Compound  Case  Theory  Remark  E$_{seg}$ relative to a substitutional site in bulk NiAl (negative if bound) [eV]
NiAl (CsCl prototype), Σ5 (210)[001] symmetric tilt GB, Si on Al site  solute replacing Al at 3.5 Å from the GB plane, coverage of 1 atom per 0.73 nm²  r2SCAN  not checked against measurements  -0.15
Ti substituting for Ni at the coincidence interface of NiAl(110) with O-terminated α-quartz SiO2(0001)  substituting for Ni 1.6 Å from the interface plane, one solute atom per 1.74 nm², matched at 15:8 surface cells, rotated by 30°, SiO2 strained by 2.9% and 0.8%  r2SCAN  not checked against measurements; an idealized interface, with no sites tried inside the SiO2; the partner has distorted  -2.32